DFT results

crystal  system  functional  remark  initial-state contribution to the In 1s binding energy shift from the average over In atoms in the defect-free film [eV]  defect-induced initial-state shift in the In 1s binding energy of the same atom [eV]
amorphous In-Ga-O with In:Ga = 2:1  In atom (bonded to 4 O and 1 H; to 5 O without the defect; 1.94 Å from the defect) at interstitial H (charge -1; as H on metal; nearest metals In at 1.9 Å, In at 1.9 Å, Ga at 2.3 Å, In at 3.2 Å and Ga at 3.3 Å)  r2SCAN  not checked against measurements; a learned potential made the glass; usually not the lowest form at this charge; without the cell's charged background, about 0.2 eV higher per unit of positive charge; with the core hole its sign may differ  0.40  0.29
amorphous In-Ga-Zn oxide (In:Ga:Zn = 2:1:2)  In atom (bonded to 5 O; 3.20 Å from the defect) at interstitial H (charge -1; as H on metal; nearest metals In at 1.8 Å, In at 2.0 Å, Zn at 2.4 Å, Zn at 2.7 Å and In at 3.2 Å)  r2SCAN  not checked against measurements; a learned potential made the glass; usually not the lowest form at this charge; without the cell's charged background, about 0.2 eV higher per unit of positive charge; with the core hole its sign may differ  0.10  -0.17
amorphous In-Ga-Zn oxide (In:Ga:Zn = 5:1:6)  In atom (bonded to 5 O; 3.16 Å from the defect) at interstitial H (charge -1; as a hydroxyl; nearest metals Zn at 2.3 Å, Zn at 2.4 Å, Zn at 2.5 Å, In at 2.9 Å and Zn at 2.9 Å)  r2SCAN  not checked against measurements; a learned potential made the glass; it may ionize in a larger cell; metals trap two of the electrons, and in HSE06 such forms are almost never as stable as charge +1; includes a lasting rearrangement of the glass; without the cell's charged background, about 0.2 eV higher per unit of positive charge; with the core hole its sign may differ  0.20  -0.11
amorphous In-Zn-O with In:Zn = 5:1  In atom (bonded to 5 O; 2.69 Å from the defect) at an O vacancy holding two H (charge +2; as one H on metal and a hydroxyl; the missing O was bonded to 2 In and 1 Zn; nearest metals Zn at 1.9 Å, In at 2.3 Å, In at 2.5 Å, Zn at 2.7 Å and In at 3.4 Å)  r2SCAN  not checked against measurements; a learned potential made the glass; without the cell's charged background, about 0.2 eV higher per unit of positive charge; with the core hole its sign may differ  0.35  0.14
amorphous form of In2O3  In atom (bonded to 5 O; 3.60 Å from the defect) at an O vacancy (charge +2; the missing O was bonded to 4 In; nearest metals In at 2.2 Å, In at 2.6 Å, In at 2.7 Å, In at 2.8 Å and In at 3.6 Å)  r2SCAN  not checked against measurements; a learned potential made the glass; includes a lasting rearrangement of the glass; without the cell's charged background, about 0.2 eV higher per unit of positive charge; with the core hole its sign may differ  0.10  -0.08
amorphous In-Ga-Zn oxide (In:Ga:Zn = 3:2:1)  In atom (bonded to 5 O; 2.57 Å from the defect) at interstitial H (charge +1; as a hydroxyl; nearest metals In at 2.3 Å, In at 2.5 Å, In at 2.6 Å, Zn at 2.7 Å and In at 2.8 Å)  r2SCAN  not checked against measurements; a learned potential made the glass; without the cell's charged background, about 0.2 eV higher per unit of positive charge; with the core hole its sign may differ  0.39  0.12
a-InGaZnO4 (low density, 4.75 g/cc)  In atom (with a share of the trapped electrons; neighbours O at 2.14, 2.22 and 2.27 Å; nearest metal Ga at 3.00 Å; 1.71 Å from the defect) at an O vacancy holding one H (charge -1; as H on metal; the missing O was bonded to 2 In, 1 Ga and 1 Zn; nearest metals In at 1.7 Å, Ga at 2.0 Å, In at 2.4 Å, Zn at 2.7 Å and Zn at 3.4 Å)  r2SCAN  not checked against measurements; a learned potential made the glass; it may ionize in a larger cell; metals trap two of the electrons, and in HSE06 such forms are almost never as stable as charge +1; without the cell's charged background, about 0.2 eV higher per unit of positive charge; with the core hole its sign may differ  0.24  -0.17
amorphous In-Ga-Zn-O (In:Ga:Zn = 2:3:1)  In atom (with a share of the trapped electrons; neighbours O at 2.12, 2.12, 2.13 and 2.16 Å; nearest metal Ga at 3.07 Å; 2.04 Å from the defect) at an O vacancy (charge 0; the missing O was bonded to 2 In and 2 Ga; nearest metals Ga at 1.6 Å, In at 2.0 Å, In at 2.2 Å, Ga at 2.2 Å and Zn at 3.5 Å)  r2SCAN  not checked against measurements; a learned potential made the glass; with the core hole its sign may differ  0.34  0.27
amorphous In-Ga-Zn oxide (In:Ga:Zn = 2:1:1)  In atom (bonded to 6 O; 3.69 Å from the defect) at an O vacancy (charge 0; the missing O was bonded to 1 In, 2 Ga and 1 Zn; nearest metals Ga at 1.6 Å, Ga at 1.6 Å, In at 2.2 Å, Zn at 2.4 Å and In at 3.7 Å)  r2SCAN  not checked against measurements; a learned potential made the glass; with the core hole its sign may differ  0.25  0.07
amorphous In-Zn-O with In:Zn = 2:1  In atom (with a share of the trapped electrons; neighbours O at 2.13, 2.15, 2.18 and 2.20 Å; nearest metal In at 2.81 Å; 4.08 Å from the defect) at interstitial H (charge -1; as a hydroxyl; nearest metals In at 2.4 Å, In at 2.5 Å, In at 2.6 Å, Zn at 2.6 Å and In at 2.9 Å)  r2SCAN  not checked against measurements; a learned potential made the glass; the structure isn't a minimum in HSE06; it may ionize in a larger cell; metals trap two of the electrons, and in HSE06 such forms are almost never as stable as charge +1; includes a lasting rearrangement of the glass; without the cell's charged background, about 0.2 eV higher per unit of positive charge; with the core hole its sign may differ  0.38  0.47
amorphous In-Ga oxide (In:Ga = 1:1)  In atom (with a share of the trapped electrons; neighbours O at 2.09, 2.22, 2.30 and 2.34 Å; nearest metal In at 2.80 Å; 4.23 Å from the defect) at interstitial H (charge -1; as a hydroxyl; nearest metals In at 2.5 Å, In at 2.5 Å, In at 2.6 Å, In at 2.8 Å and Ga at 3.0 Å)  r2SCAN  not checked against measurements; a learned potential made the glass; metals trap two of the electrons, and in HSE06 such forms are almost never as stable as charge +1; includes a lasting rearrangement of the glass; without the cell's charged background, about 0.2 eV higher per unit of positive charge; with the core hole its sign may differ  0.52  0.36
amorphous In-Ga-Zn oxide (In:Ga:Zn = 10:1:1)  In atom (bonded to 5 O; 3.25 Å from the defect) at an O vacancy holding one H (charge -1; as H on metal; the missing O was bonded to 3 In and 1 Zn; nearest metals In at 2.1 Å, In at 2.1 Å, Zn at 2.2 Å, In at 2.6 Å and Zn at 3.7 Å)  r2SCAN  not checked against measurements; a learned potential made the glass; it may ionize in a larger cell; metals trap two of the electrons, and in HSE06 such forms are almost never as stable as charge +1; without the cell's charged background, about 0.2 eV higher per unit of positive charge; with the core hole its sign may differ  0.20  0.27